## CoNi7Ge4 [Pm], neutral V_Ni (site 5 of 7), 24-atom cell, from the pure elements
LDA results
remark: doubtful: it includes the strain energy of another functional's geometry
defect formation enthalpy ΔHf: 0.91 eV

## KAuSe [Cmcm], (010) surface, 4.1 Å film
r2SCAN results
electron affinity: 1.80 eV

## Mg3Hg2Se5 [I-4m2], Sb_Se (next to 4 Hg), 1 in 25
r2SCAN+rVV10 results
substitution energy: 1.59 eV

## Nb2Ru3In [P4/mmm], (110) surface, 6.7 Å film
PET-OMAD-S (machine-learned potential) results
surface energy per unit area: 1.92 J/m2